formula  system  functional  remark  result
cleavage of the Si–Si bond in the Si cluster model Si(OH)3-SiH2F by aqueous F⁻  3 further explicit waters, etchant at 1 mol/L, associative path  B3LYP-D4/C-PCM  this method missed its lab check  free energy rise between the two structures that determine the ωB97M-V barrier (25 °C) 69.0 kJ mol⁻¹
Li atom inserted into amorphous ZrB2  relaxed from the largest voids, mean over sites  r²SCAN  this method missed its lab check; a learned potential made the glass; single hops understate the barrier to diffusion  smallest single-jump activation barrier 1.78 eV; saddle-point energy of the lowest-barrier hop relative to bulk Li 2.09 eV
hydroxylated monoclinic HfO2(-111) slab carrying 2.3 bridging and 2.3 terminal OH groups per square nanometer  band of the bend of CH bonded to two C and Ru (the 6th highest in wavenumber of 6 such; 5 modes per cell) at the reacting site after the step O-H* + RuCp2 → O-Ru(C5H5)* + CpH, 1.3 nm² cell  GGA-PBEsol  such values missed their lab check in r2SCAN+rVV10; the product may have lower forms  intensity-weighted average harmonic wavenumber 824 cm^-1
the reaction CH3CH2I* → C2H5* + I* on Ru(0001) precovered with 2.5 acac per nm²  1.59 nm² cell, acac: acetylacetonate  RPBE//rev-vdW-DF2  the clean surface's cell may differ in width  ΔΔE_TS (covered − clean, each vs. gas phase) 1.60 eV
hydroxylated α-cristobalite SiO2(101) (single silanols, 4.9 OH/nm²)  reaction O-Y(C5H5)2* + H2O → O-Y(C5H5)(OH)* + CpH (co-reactant's ligand exchange; following O-H* + YCp3 → O-Y(C5H5)2* + CpH; the grafted Y is bonded to one O and one OH of the surface), 1.63 nm² cell  HSE06-D3(BJ)//r2SCAN+rVV10  -  vacuum-aligned lowest empty level of the slab after reaction and purge of any gaseous product -1.69 eV
amorphous ternary oxide containing gallium and zinc in a mole ratio of 5 to 1  Zn atom (bonded to 4 O; 3.55 Å from the defect) at an O vacancy (charge 0; the missing O was bonded to 3 Ga; nearest metals Ga at 1.5 Å, Ga at 1.6 Å, Ga at 2.2 Å, Ga at 3.1 Å and Zn at 3.5 Å)  LAK on r2SCAN geometries  such values missed their lab check; a learned potential made the glass  QCC C_Q for Zn-67 -26.9 MHz
antimony telluride  recoiling Te atom, tetradymite structure, bonded to 6 Sb, 140-atom cell at 0 K, at r2SCAN+rVV10's lattice, kicked along [0.66 -1 0.34 -0.02], 48° from pointing at a bonded neighbour, on a line that passes 0.9 Å from the Te atom 4.2 Å ahead, one trajectory after a recoil of 15.7 eV  r²SCAN  not checked against measurements  maximum potential energy along the trajectory relative to the perfect crystal 11.90 eV
amorphous ternary oxide containing indium and zinc in a mole ratio of 1 to 5  Zn atom (bonded to 4 O; 3.66 Å from the defect) at an O vacancy holding two H (charge 0; as two H on metals; the missing O was bonded to 4 Zn; nearest metals Zn at 1.9 Å, Zn at 1.9 Å, Zn at 2.3 Å, Zn at 2.4 Å and Zn at 3.1 Å)  r²SCAN  such values missed their lab check; a learned potential made the glass  QCC C_Q for Zn-67 15.7 MHz; electric field gradient asymmetry parameter 0.71